Computed values

[TASK] V_O+2H near the interface of a-SiO2 on a-InGaZnO4 (model 2), a-InGaZnO4 side of interface 1, d = 0.5 Å (remark: one site in one model; the glass itself may hold the carrier; includes a wider rearrangement of the stack; the same calculation in HSE06 missed its lab check): +2/0 trap level above the valence band edge of amorphous InGaZnO4 = 2.11 eV
[HSE06] oxygen-vacancy–sulfur complex near the interface of an amorphous Al2O3 film on amorphous InGaZnO4, a-InGaZnO4 side of interface 1, d = 2.4 Å (remark: one site in one model; one charge is only metastable; the glass itself may hold the carrier; includes a wider rearrangement of the stack; this method missed its lab check): +4/+3 trap level above the valence band edge of amorphous InGaZnO4 = 3.05 eV, +2/+1 trap level above the valence band edge of amorphous InGaZnO4 = 2.72 eV